First-principles data

rhombohedral AlCV2 in #166 was studied in HSE06 (remark: without LO-TO splitting), where its highest Γ-point phonon frequency equals 732 1/cm. cubic Au2GaSc in #225 was studied in r2SCAN, where its ΔEf equals -0.64 eV per atom. Within AM05, Cu3Au-type CdPt3 (fixed Pt3In cell) (remark: without LO-TO splitting) is found to have a highest Γ-point phonon frequency of 192 1/cm. Within PBEsol, hexagonal RbSe4TlY2 in #187 is found to have a calculated energy gap of 1.47 eV.